Formula	System	Functional	¹³C isotropic hyperfine parameter a_iso [MHz]	¹³C anisotropic hyperfine parameter b (A∥ = a + 2b) [MHz]	N↑ − N↓ in the atom's Voronoi cell [electrons]
4H-SiC	vacancy-F pair (V(C)–F(C)), 4H polytype, charge +2, spin 1/2, on the quasi-cubic site of C and the quasi-cubic site of C, about C1 symmetry, nucleus: C with 4 Si at 1.86 to 1.90 Å, 4.85 Å from the atom with the most spin	PBEsol on HSE06 geometries	21.5	4.55	0.048